Simulation summary

With r²SCAN, we obtain for BaMo2N4 [No. 82] (element: Ba) a mean binding energy of barium atoms occupying interstitial voids of 1.27 eV atom⁻¹, a volume expansion upon Ba insertion of 0.4 %, an inserted Ba per f.u. of 1 and an E_hull of the Ba-filled phase (that phase excluded from the hull) of 193 meV atom⁻¹.